Computed values

wolframite-type GaTaO₄ in #13
functional: DFT-HSE06
shortest distance between two atoms: 1.897 Å

SrGaSiH (112̄0) in #156, 4.2-Å-thick slab
functional: DFT-r2SCAN
remark: doubtful
shortest distance between two atoms: 1.645 Å

Cs2K2OsO4 in C2/m
functional: DFT-HSE06
shortest distance between two atoms: 1.885 Å

CsO₃ in #14
functional: DFT-PBEsol
shortest distance between two atoms: 1.343 Å

Sc2MnNiO6 in P21/c
functional: DFT-HSE06
remark: not the ground state
shortest distance between two atoms: 1.863 Å

double perovskite LiLa₂ReO₆
functional: DFT-r2SCAN
shortest distance between two atoms: 1.940 Å

Ga₃Al₂As₄Sb in #8
functional: DFT-HSE06
shortest distance between two atoms: 2.454 Å

Co₄PtNi₈ in #12
functional: DFT-r2SCAN
shortest distance between two atoms: 2.435 Å

Li₃SbNi₂O₆ in #12
functional: DFT-HSE06
shortest distance between two atoms: 1.978 Å

PdTe5 in P2/m
functional: DFT-r2SCAN
shortest distance between two atoms: 2.712 Å

RbCaBrI2 in P21/m
functional: DFT-HSE06
shortest distance between two atoms: 2.781 Å

Ta₂Nb₂CrN₅ (110) in #107, 6.5-Å-thick slab
functional: DFT-r2SCAN
remark: not the ground state; doubtful: the cell's symmetry or starting geometry may have kept it from a lower structure
shortest distance between two atoms: 1.951 Å

Au₂Pd₃Sn₂ in #12
functional: DFT-r2SCAN
shortest distance between two atoms: 2.722 Å

Nb₂NiGe₂ in #12
functional: DFT-r2SCAN
shortest distance between two atoms: 2.267 Å

SrVO₃ in #11
functional: DFT-HSE06
shortest distance between two atoms: 1.726 Å

Sr₂ZnNBi in #11
functional: DFT-HSE06
shortest distance between two atoms: 1.901 Å

Al₃PAs₂ in #5
functional: DFT-HSE06
shortest distance between two atoms: 2.386 Å

AgCuF₃ (100) in #62, 8.3-Å-thick slab
functional: DFT-PBEsol
remark: doubtful: the cells may differ in a second way, such as a distortion that only some of them made, so their differences needn't come from the stated change
shortest distance between two atoms: 1.838 Å

In₄HgTe₃ in #13
functional: DFT-r2SCAN
shortest distance between two atoms: 3.043 Å

La₂ScTiO₆ in #14
functional: DFT-HSE06
shortest distance between two atoms: 2.039 Å

Ru₂Co₃Ni₂ in #8
functional: DFT-PBEsol
shortest distance between two atoms: 2.454 Å

Fe₂CoPt₃ in #10
functional: DFT-r2SCAN
shortest distance between two atoms: 2.659 Å

HfZrCoSi₂ in #12
functional: DFT-r2SCAN
shortest distance between two atoms: 2.248 Å

BaO6Br2 in C2/c
functional: DFT-r2SCAN
shortest distance between two atoms: 1.654 Å

Ta₃Mo in #11
functional: DFT-r2SCAN
shortest distance between two atoms: 2.705 Å

SrTeF6 in C2/m
functional: DFT-HSE06
shortest distance between two atoms: 2.071 Å

Zr₂Mo₃Ge₄ in #14
functional: DFT-r2SCAN
shortest distance between two atoms: 2.519 Å

Cu2SiTe3 in Cc
functional: DFT-PBEsol
shortest distance between two atoms: 2.521 Å

CaGa4 in C2/m
functional: DFT-r2SCAN
shortest distance between two atoms: 2.462 Å

InAl₂NAs₂ in #8
functional: DFT-r2SCAN
shortest distance between two atoms: 1.888 Å

ScBiS2 in C2/c
functional: DFT-r2SCAN
shortest distance between two atoms: 2.554 Å

Mn2Ag2AlS6 in C2/m
functional: DFT-PBEsol
shortest distance between two atoms: 2.281 Å